With MACE-MPA-0+D3(BJ) (machine-learned potential), we obtain for WSeTe (space group P-6m2, No. 187) (+1.5% biaxial strain in the (0001) plane) a cell volume per atom of 23 Å³ per atom.
Calculations on Cu3PTe4 (space group I-42m, No. 121) (-2% biaxial strain in the (100) plane) with PBEsol yield a cell volume per atom of 25 Å³ per atom.
Calculations on Ca2NI (space group R-3m, No. 166) with SevenNet-0 (machine-learned potential) yield a cell volume per atom of 23 Å³ per atom.
Calculations on normal spinel TiMg2O4 (space group Fd-3m, No. 227) (at 5 GPa) with PET-OMAD-S (machine-learned potential) yield a cell volume per atom of 10 Å³ per atom.